- Hg2ZnTe3 [P-3m1]: rVV10 (remark: doubtful) DOS within ~0.2 eV of E<sub>F</sub> 0.529 states/eV per atom
- AsS2 [P-3m1]: SCAN+rVV10 DOS within ~0.2 eV of E<sub>F</sub> 0.454 states/eV per atom, avg. Fermi velocity v<sub>F</sub> 4.886 10⁵ m/s
- Cd<sub>6</sub>LaSc [P4/mmm]: HSE06 DOS within ~0.2 eV of E<sub>F</sub> 0.312 states/eV per atom
- Sn<sub>2</sub>ZrS<sub>4</sub>Te<sub>2</sub> [P-3m1], pressurized to 2 GPa: HSEsol DOS within ~0.2 eV of E<sub>F</sub> 0.190 states/eV per atom
- Ti<sub>2</sub>ZrSe<sub>4</sub>Te<sub>2</sub> [P-3m1], using the Hf<sub>2</sub>ZrSe<sub>4</sub>Te<sub>2</sub> cell parameters: r2SCAN DOS within ~0.2 eV of E<sub>F</sub> 0.276 states/eV per atom
- ZrRuCoGa [F-43m]: r2SCAN DOS within ~0.2 eV of E<sub>F</sub> 0.103 states/eV per atom, G<sub>H</sub> 96.65 GPa, VRH-averaged elastic modulus E 249.2 GPa, elastic stiffness constant C<sub>11</sub> 323.9 GPa, elastic stiffness constant C<sub>12</sub> 133.3 GPa, elastic stiffness constant C<sub>44</sub> 97.59 GPa
- ordered In<sub>0.5</sub>Al<sub>1.5</sub>NAs [Cm], pressurized to 1.5 GPa: PBEsol DOS within ~0.2 eV of E<sub>F</sub> 0.075 states/eV per atom
- BaRh<sub>2</sub>Sn [R-3m]: HSE06 DOS within ~0.2 eV of E<sub>F</sub> 0.351 states/eV per atom, avg. Fermi velocity v<sub>F</sub> 6.266 10⁵ m/s
- NbMo<sub>2</sub>Pt<sub>2</sub>Al<sub>4</sub> [C222], pressurized to 4 GPa: PBEsol DOS within ~0.2 eV of E<sub>F</sub> 0.793 states/eV per atom
- NbCrN [P4/nmm], -0.8% isotropic strain within the (100) plane: HSE06 DOS within ~0.2 eV of E<sub>F</sub> 0.270 states/eV per atom
- TaNiGe [P4/nmm]: optB88-vdW DOS within ~0.2 eV of E<sub>F</sub> 0.802 states/eV per atom
- IrPt<sub>4</sub>Ni<sub>3</sub> [I4/mmm]: PBEsol DOS within ~0.2 eV of E<sub>F</sub> 1.598 states/eV per atom, spin polarization ratio near the Fermi energy -32.93 %, G<sub>H</sub> 112.3 GPa, VRH-averaged elastic modulus E 295.8 GPa, elastic stiffness constant C<sub>11</sub> 382.6 GPa, elastic stiffness constant C<sub>12</sub> 227.8 GPa
- Ta<sub>2</sub>TiSi<sub>2</sub>C<sub>5</sub> [P3m1], pressurized to 15 GPa: OFR2 DOS within ~0.2 eV of E<sub>F</sub> 0.361 states/eV per atom
- Ti<sub>2</sub>Pd<sub>3</sub>NiGe<sub>3</sub> [Amm2], -2.25% isotropic strain within the (001) plane: r2SCAN DOS within ~0.2 eV of E<sub>F</sub> 0.853 states/eV per atom, E<sub>strain</sub> 11.96 meV per atom, average in-plane stress (tensile positive) -5.555 GPa
- MnFe<sub>2</sub>Pt<sub>2</sub>Co [P4/mmm]: revTPSS DOS within ~0.2 eV of E<sub>F</sub> 0.492 states/eV per atom, spin polarization ratio near the Fermi energy -39.58 %, maximum site-projected spin moment 3.824 μ_B
- NbSi<sub>2</sub>O<sub>6</sub> [P-31m]: r2SCAN DOS within ~0.2 eV of E<sub>F</sub> 0.632 states/eV per atom
- Pt3Cu5 [P4mm], on the lattice of Ni3Cu5: MS-PBEl DOS within ~0.2 eV of E<sub>F</sub> 0.469 states/eV per atom
- bcc Si [Im-3m]: r2SCAN DOS within ~0.2 eV of E<sub>F</sub> 0.416 states/eV per atom, avg. Fermi velocity v<sub>F</sub> 19.88 10⁵ m/s
- FeTi<sub>2</sub>Si<sub>2</sub> [P4/mbm]: LDA DOS within ~0.2 eV of E<sub>F</sub> 0.792 states/eV per atom, spin polarization ratio near the Fermi energy -18.93 %, maximum site-projected spin moment 0.322 μ_B
- Nb<sub>6</sub>Cr [C2/m], +2% isotropic strain within the (010) plane: PBEsol DOS within ~0.2 eV of E<sub>F</sub> 1.260 states/eV per atom, E<sub>strain</sub> 8.907 meV per atom, average in-plane stress (tensile positive) 4.528 GPa
- RhZn<sub>7</sub> [Fm-3m]: HSE06 (remark: doubtful) DOS within ~0.2 eV of E<sub>F</sub> 0.282 states/eV per atom
- Hf<sub>4</sub>SnBN<sub>4</sub> [I4/m]: vdW-DF2 DOS within ~0.2 eV of E<sub>F</sub> 0.290 states/eV per atom
- EuFe<sub>5</sub> [P6/mmm]: v2-sregTM DOS within ~0.2 eV of E<sub>F</sub> 2.202 states/eV per atom, spin polarization ratio near the Fermi energy 53.50 %, maximum site-projected spin moment 6.143 μ_B
- YFe<sub>2</sub>Sn<sub>2</sub> [I4/mmm]: LDA DOS within ~0.2 eV of E<sub>F</sub> 0.894 states/eV per atom, spin polarization ratio near the Fermi energy -34.22 %, maximum site-projected spin moment 2.448 μ_B